Computed values

When an O atom (bonded to H and O, and to Mg of the surface; donating an H bond to O; one of 2 alike) of intact adsorbed H2O2 on bare MgO(100) (coverage 0.71 per nm²) is calculated with HSE06 ΔSCF on r2SCAN+rVV10 geometries (remark: less sure, as electrons probably drifted into a level that the hole pulls down), the O 1s core ionization energy (relative to the vacuum level of the surface with no adsorbate, calibrated using one experimental peak) is 537.79 eV and the O 1s relative binding energy (substrate line set to zero) is 4.10 eV.

We ran r2SCAN on the Σ31 (651)[-111] symmetric tilt grain boundary in diamond-cubic Si (remark: may depend on the cell's size) and found that its nearest-neighbour Si–Si distance is 2.28 Å.

When Ni₂Ge (dinickel germanide) in P6₃/mmc (r2SCAN structure) is calculated with LAK + Boltzmann transport with a constant mean free path (remark: not checked against measurements; the lattice has imaginary phonons at 295 K in one or more functionals), the transverse ordinary magnetoresistance Δρ/ρ0 (three-axis mean, B × mean free path = 100 T·nm) is 0.76 %, the transverse ordinary magnetoresistance Δρ/ρ0 (three-axis mean, B × mean free path = 1000 T·nm) is 20 %, the orbital magnetoresistance with field parallel to current (average of three axes, B times mean free path = 100 T nm) is 0.37 % and the orbital magnetoresistance with field parallel to current (average of three axes, B times mean free path = 1000 T nm) is 9.3 %.

We ran HISS on the Rh interstitial (Rhᵢ) in wurtzite gallium mononitride in P6₃mc (net spin 1 μB at charge 0 and 0 μB at charge -1, in a metastable form at charge 0) (remark: such values missed their lab check) and found that its PL FWHM (0 K, hole capture, initial charge -1) is 0.31 eV.

We ran PBE0-D3(BJ) on gaseous IrH(PF3)4 and found that its shortest Ir-P coordination bond length, central Ir to ligand P is 2.205 Å, its d_max(Ir-P), central Ir to ligand P is 2.228 Å, its Ir–H distance, centre to ligand is 1.626 Å, its IAO atomic charge at the Ir center is 0.02 e and its Bader charge of the central Ir atom is -0.26 e.

When gaseous WF2Cl2 (name: dichlorodifluorotungsten) is calculated with ωB97M-V without VV10//ωB97X-D3(BJ) (remark: not checked against measurements), the rotationally averaged electronic polarisability in the static limit is 10.3 Å^3.

We ran rev-vdW-DF2//r2SCAN+rVV10 on the reaction OH* + benzotriazole → C6H4N3* + H2O on amorphous SiO₂ with 4.1×10¹⁴ OH/cm² (1.45 nm² cell) (remark: not checked against measurements; one patch of a glass that a learned potential made; the slab has a lower form) and found that its reaction energy from the separated reactants to the adsorbed products is -0.42 eV, its overall energy change of reaction from isolated reactants to isolated products is 0.13 eV and its byproduct desorption energy, E_des is 0.55 eV.

We ran transition-state theory on rev-vdW-DF2//r2SCAN+rVV10 on the reaction Hf(MeCp)2Me(OMe) → Hf(MeCp)2(OMe)* + Me* (Hf(MeCp)2Me(OMe) = methoxo(methyl)bis(methylcyclopentadienyl)hafnium) on pristine W(110) (1.13 nm² cell, gas at 10 Pa) (remark: this method missed its lab check on sticking probabilities; a lower path may exist; crowded by its periodic images; the adsorbed molecule has a nearly broken bond; the saddle may be that of another motion) and found that its log10 of the net rate per site in s⁻¹ at 150 °C, ignoring competing reactions is 4.1, its log10 of the net rate per site in s⁻¹ at 250 °C, ignoring competing reactions is 4.1, its log10 of the net rate per site in s⁻¹ at 350 °C, ignoring competing reactions is 4.0 and its log10 of the net rate per site in s⁻¹ at 450 °C, ignoring competing reactions is 4.0.

We ran transition-state theory on r2SCAN+rVV10 on the reaction HfCl4 → HfCl3* + Cl* on Ru(0001), with a full layer of H in fcc hollows (1.01 nm² cell, gas at 10 Pa) (remark: this method missed its lab check on sticking probabilities; another reaction may be faster) and found that its activation energy of the reaction from the adsorbed state, from the local Arrhenius slope at 250 °C is 0.96 eV, its base-10 logarithm of the Arrhenius A factor for reaction from the adsorbed precursor state in s⁻¹ at 250 °C is 11.8, its log10(k/s⁻¹) from the adsorbed state at 250 °C is 2.6, its log10 of the rate constant of the reverse reaction in s⁻¹ at 250 °C is 5.9 and its log10 of the site-normalised forward rate (s⁻¹) at 250 °C, reverse step neglected is -5.6.

When an antiparallel bilayer of PtSe2 in AbC AcB stacking (sites lettered from the bottom, anions in capitals) is calculated with HSE06 on r2SCAN+rVV10 geometries (remark: not checked against measurements), the average electrostatic potential at the top-layer atoms relative to the bottom-layer atoms is 77.1 mV.

When the gas-phase ion-pair formation e⁻ + CuCl(vtms) → CuCl⁻ + SiMe3(vinyl)⁺ + e⁻ (vtms: vinyltrimethylsilane) is calculated with ωB97M-V//ωB97X-D3(BJ) (remark: not checked against measurements), the thermodynamic threshold energy at 0 K is 9.55 eV.

We ran r2SCAN on (O₂)_i in a-InGaZnO₄ (3 K/ps quench) (mean over sites beside voids) (remark: a learned potential made the glass; not checked against measurements, and a related check on crystals missed) and found that its defect correlation energy U_eff is 0.20 eV.

When BaSb₃ in C2/m (r2SCAN structure, axes c < b < a) is calculated with LAK (remark: without dispersion, so weakly bound layers or chains may lie too far apart; its Fermi surface is small, so slight doping could change this greatly), the mean Fermi velocity vF is 5.16 ×10⁵ m/s.

We ran rev-vdW-DF2 on MoN(CO)₂(ads) on β-Mo₂N(001) (Mo/N-term.) (remark: some starts fell apart, so it may be short-lived) and found that its q_ads (Bader) is -1.52 e, its ΔΦ (after minus before adsorption) at one adsorbate per 1.08 nm² is 0.51 eV and its highest harmonic vibrational frequency of the adsorbate is 1552 cm^-1.

We ran r2SCAN-D4/SMD//B3LYP-D4 with no outer waters on [Bi(H₂O)₈]³⁺(aq) + C₂H₈N₂(aq) ⇌ [Bi(C₂H₈N₂)(H₂O)₅]³⁺(aq) + 3 H₂O (ligand, in any protonation state: ethylenediamine) (remark: the same calculation in ωB97M-V/SMD missed its lab check; the method's mean absolute error on like measurements is 8.8 log units) and found that its log10 of the association constant at 25 °C is 13.1.

We ran r2SCAN with semicore states on a Zn atom (bonded to 5 O at 1.93 to 2.28 Å) in a-In–Ga–Zn–O with cation ratio In:Ga:Zn = 2:1:1 (defect-free, quenched sample 3) (remark: such values missed their lab check; a learned potential made the glass) and found that its C_Q(⁶⁷Zn) is -20.2 MHz.

When a vacant N site close to the coherent, pseudomorphic Al₀.₂₅Ga₀.₇₅N/GaN(0001) interface (6.2 Å into the GaN from interface 2, the N face, (000-1), of GaN against Al0.25Ga0.75N, at a site bonded to 4 Ga) is calculated with HSE06 (remark: one site in one model; this method missed its lab check), the one third of the trace of the 69Ga hyperfine tensor A, atom with the most spin, charge state 0 is 807.8 MHz.

When Si-doped m-HfO₂ (P21/c), 6.25 cat% Si (clamped to the polar phase's (001) plane at +3% biaxial strain, in its own lowest orientation, one quasi-random Hf30Si2O64 cell) is calculated with PBEsol (remark: not checked against measurements), the theoretical VBM–CBM gap (counting any defect levels) is 4.01 eV.

When Mg in place of one Rh atom 4.3 Å below the Rh(111) surface is calculated with rev-vdW-DF2 (remark: this method missed its lab check on pure metals), the Mg-for-Rh substitution energy vs. solid magnesium and rhodium is -0.56 eV.

We ran optB88-vdW//rev-vdW-DF2 on Ta(CH₃)₃ adsorbed on the Al-terminated Al₃Ta(110) surface (remark: the same calculation in rev-vdW-DF2 missed its lab check) and found that its formation energy relative to Ta(s), CH₄(g) and H₂(g) is 1.99 eV.

We ran rev-vdW-DF2 on the reaction CH3N* → CH2N* + H* on Ni/Si-terminated NiSi(111) and found that its transition-state C–H bond length for the bond being broken is 1.65 Å, its magnitude of the TS imaginary frequency with the slab atoms held fixed is 634 cm^-1, its Bader charge on the adsorbate in the transition state (net) is -1.53 e and its ZPE correction to the forward barrier is -0.15 eV.

We ran r2SCAN+rVV10 on the etch step *AgCl + *Cl → AgCl2(g) (the Ag is an adatom, and takes Cl from the terrace) on Ag(111) with a terrace Cl coverage of 3.5 nm⁻² (1.15 nm² cell) (remark: not checked against measurements; the open-shell product is less sure; the product is barely a minimum) and found that its reaction energy of the product desorption step is 3.67 eV.

We ran HSE06-D3(BJ)//r2SCAN+rVV10 on the ligand transfer O* + Hacac → O-H* + acac*, which hands acac to a top Y atom (originally bonded to 5 O) on clean bixbyite Y₂O₃(111) (1.94 nm² cell) (remark: not checked against measurements; a lower path may exist) and found that its Ea from the adsorbed state is 0.15 eV, its energy of the TS referenced to the separated reactants is -1.49 eV and its activation energy of the reverse reaction is 1.16 eV.

When amorphous In₂O₃ with an O vacancy (mean over sites, Fermi level at the conduction band minimum, against ½O2) is calculated with HISS (remark: a learned potential made the glass; not checked against measurements), the E_f (q = +2) is 2.92 eV.